First-principles data

compound & space group & case & theory & remark & result \\
\hline
NaLaIrO4 & I4mm & - & GGA-PBE & - & density of states within about 0.2 eV of the Fermi level 0.520 states/eV per atom \\
perovskite LaNiO3 & R-3c, rhombohedral & - & GGA-PBEsol & - & density of states within about 0.2 eV of the Fermi level 0.375 states/eV per atom \\
HfSTe & - & freestanding sheet & PW91 & - & density of states within about 0.2 eV of the Fermi level 0.233 states/eV per atom \\
orthorhombic AuSn2Sb2 & Aea2, orthorhombic & (001) in-plane biaxial strain of +2% & r²SCAN & doubtful: it relaxed to a cell whose proportions differ from the given one's by over 8% & density of states within about 0.2 eV of the Fermi level 0.427 states/eV per atom; mean in-plane stress, positive in tension 2.170 GPa \\